Calculations on Mo2NbTa [Pmmm, #47] with PBE yield an E_form of -0.1 eV per atom.